We ran DFT (PBEsol) on monoclinic scandium aluminum nitride Sc₂AlN₃ [C2/c] and found that its volume is 10.3 Å³ per atom. When neutral Vac_Se in orthorhombic sodium copper selenide NaCuSe [Cmme] (referenced to the elemental phases, 24 atoms per supercell, biaxial ε∥ = +0.8% in (110)) is calculated with DFT (PBE), the formation energy is 2.27 eV. When the (112̄0) face of hexagonal Ti-Cu compound TiCu [P6̄m2] (4.1-Å-thick slab) is calculated with BLYP (remark: doubtful: it includes the strain energy of another functional's geometry), the surface energy is 1.27 J/m². We ran DFT (PBEsol) on tetragonal Hf₂ZrTiCu₄Si₈ [I4mm] (remark: doubtful) and found that its density of states within about 0.4 eV of the Fermi level is 0.361 states/eV per atom.